Q: What does DFT-PBE give for HfSi5Ge6 [P-4m2]?
A: The density of states within about 0.4 eV of the Fermi level is 0.202 states/eV per atom.

Task: estimate the revPBE result for NbWTi2O8 [Imm2] (+2% uniaxial strain along [010]).
Answer: density of states within about 0.4 eV of the Fermi level 0.577 states/eV per atom